DFT results

With DFT (PBEsol), we obtain for the band of the free O-H stretch of hydrogen-bonded OH2 bonded to Mg (one mode per cell) at the reacting site before the step Mg-O-H* + HfCl4 → Mg-O-HfCl3* + HCl (earlier: MgCp2 binds at O-H and loses Cp as CpH, then H2O replaces the grafted group's Cp with OH, releasing CpH) on (101) surface of α-cristobalite SiO2 with 4.9 Q³ silanols/nm² (1.6 nm² cell) (remark: not checked against measurements; other bonds also changed, which the equation doesn't show) an out-of-plane IR intensity per cell of 37 km/mol.